Simulation summary

crystal & case & theory & remark & result \\
\hline
Mg_Cu at the (112)[1-10] symmetric tilt grain boundary in θ-CuAl$_2$ & area per solute atom of 0.83 nm² & DFT-PBEsol & not checked against measurements; the fracture surfaces are metastable & Rice-Wang strengthening energy per solute atom (positive = strengthening, negative = embrittling), solute in its most stable site on either fracture surface -0.69 eV \\
B at the Σ5 (210)[001] symmetric tilt grain boundary in bcc W & one solute atom per 0.90 nm² & DFT-r2SCAN & only its sign was checked against measurements; may depend strongly on the coverage; the fracture surfaces are metastable & Rice-Wang strengthening energy per solute atom (positive = strengthening, negative = embrittling), solute left at its as-cleaved site 0.51 eV; change in ideal work of separation per area, solute remaining where cleavage leaves it 0.09 J m⁻² \\
Cr at the Mo(110)/TiN(111) coincidence interface with Ti-terminated TiN & 1 solute per 0.98 nm², 14:13 surface unit cell match, twist angle 0.8°, TiN strain 0.2% and -2.7% & RPBE & the same calculation in r2SCAN missed its lab check; an idealized interface, with no sites tried inside the TiN & free-surface minus interface segregation energy per solute atom (Rice-Wang, negative = embrittling), with the solute on the TiN fracture surface 0.47 eV \\